| Formula | Space group | Method | Bulk elastic modulus [GPa] |
|---|---|---|---|
| Nb₂RhAl₃ | P6₃/mmc | PET-MAD-S 1.6 (machine-learned potential) | 164 |
| Co₂AgAl₃ | P4/mmm | MACE-MPA-0 (machine-learned potential) | 151 |
| ordered Cs₀.₅K₀.₅S | Imm2 | PBEsol | 14 |
| Sn2Ge2Si9C | Cm | r²SCAN | 85 |
| ordered Mg₀.₅Cd₀.₅S₀.₅Se₀.₅ | Pm | PBEsol | 54 |
| WRu₃Al₂ | P4/mmm | PET-OMat-S (machine-learned potential) | 220 |
| Si3Ge2C | Cmc21 | PBEsol | 113 |
| ordered ZnS₀.₄Se₀.₂Te₀.₄ | R3m | Stillinger-Weber (force field) | 95 |
| NaAgZn2In2S6 | Pm | PET-MAD-S 1.6 (machine-learned potential) | 54 |
| Mn3Ni | I4/mmm | PET-OMat-S (machine-learned potential) | 107 |
| Au6Ag5Ge | C2/m | MACE-MPA-0 (machine-learned potential) | 100 |
| CaPbTeS | P4/mmm | MACE-MPA-0 (machine-learned potential) | 45 |
| Sc₂InN₃ | I4/mmm | PBEsol | 199 |
| Mo₆CuPt | Pm-3 | GAM | 239 |
| TiMnIrGe | F-43m | PET-OMat-S (machine-learned potential) | 210 |
| CsZnBr₃ | C2/m | PET-MAD-S 1.6 (machine-learned potential) | 11 |
| SrCaCu2O4 | I4/mmm | PBEsol | 128 |
| Y₃Pd₂Mg | P4/mmm | r²SCAN | 64 |
| Ba₂CaB₂S₆ | C2/m | SevenNet-l3i5 (machine-learned potential) | 34 |
| AgSnMnTe3 | P21/m | PBEsol | 49 |
| Ni₂Ag₂In₅Bi | P3m1 | PBEsol | 73 |
| In₂Te₅ | C2/m | PET-OMAD-S+D3(BJ) (machine-learned potential) | 33 |
| BaRhIrSn2 | P4/nmm | PBEsol | 103 |
| Co₃AgCu₃ | R3m | PET-OMat-S (machine-learned potential) | 150 |
| ordered MgSe₀.₈Te₀.₂ | I-4m2 | rVV10 | 43 |
| AgZnAlSe₃ | P1 | r²SCAN | 60 |
| PtCuAg₄ | C2/m | EAM (force field) | 138 |
| BeHg₅Te₆ | Cm | PBEsol | 44 |
| Ir₄YBiO₁₂ | C2/m | MACE-MPA-0 (machine-learned potential) | 123 |
| TiRu4SiGe2 | Pmmm | PBEsol | 250 |
| Ta₅Nb₄Pd | P4/mmm | SevenNet-0 (machine-learned potential) | 194 |
| Sc₆PtSe₅ | C2/m | PET-MAD-S 1.6 (machine-learned potential) | 60 |